Calculated properties

Within rVV10, trigonal TiSnS<sub>2</sub>Se<sub>2</sub> (P-3m1) is found to have a lowest optical phonon at the zone centre (negative if imaginary) of -64.13 cm⁻¹.
Within r²SCAN, hexagonal KGaSn (P6<sub>3</sub>/mmc) (remark: doubtful) is found to have a lowest optical phonon at the zone centre (negative if imaginary) of 37.64 cm⁻¹.